Calculated properties

| Crystal | System | Functional | Remark | Result |
|---|---|---|---|---|
| MoOCl4 adsorbed on α-quartz SiO2(0001) with 9.7 geminal silanols per nm² | coverage 0.70 per nm², intact | RPA@PBEsol//r2SCAN+rVV10 | not checked against measurements | adsorption energy (negative if bound) -0.61 eV |
| SiF2_ads on ruthenium (0001) | - | r2SCAN+rVV10//rev-vdW-DF2 | the same calculation in rev-vdW-DF2 missed its lab check | adsorption energy (negative if bound) -3.30 eV; formation energy (against HF(g), SiH4(g) and H2(g)) -4.16 eV |
| TiCl4 on hydroxylated α-Al2O3(0001) with 15.3 bridging OH per nm² | associative (non-dissociative) adsorption at 0.73 nm⁻² | r2SCAN+rVV10 | not checked against measurements | adsorption energy (negative if bound) -1.30 eV |
| Sn(NMe2)4 adsorbed on bare Si(100), with buckled dimers (p(2×2)) | associative (non-dissociative) adsorption at 0.85 nm⁻² | ωB97M-V//r2SCAN+rVV10 | the same calculation in r2SCAN+rVV10 missed its lab check; at best metastable, as a reacted form is lower in r2SCAN+rVV10 | adsorption energy (negative if bound) -1.97 eV |